Task: estimate the rev-vdW-DF2 result for an ordered monolayer of the carboxylic acid C13H10O2 (R-COOH → RCOO* + ½ H2, R = biphenyl-4-yl) on bare Ta(110) substrate (3.72 molecules per nm², 2 per cell) (remark: a carboxylate has bent over, and binds through its carbon too).
Answer: mean number of bonds to the surface 7.5 per molecule, mean bond length from the molecule's O to the surface's Ta 2.18 Å and mean bond length from the molecule's C to the surface's Ta 2.54 Å

Q: What does rev-vdW-DF2 give for an ordered monolayer of the alkyne C8H6 (R-C≡CH → RCC* + ½ H2, R = phenyl) on bare Pt(111) substrate (4.28 molecules per nm², 2 per cell)?
A: The mean number of bonds to the surface is 4 per molecule and the mean bond length from the molecule's C to the surface's Pt is 2.06 Å.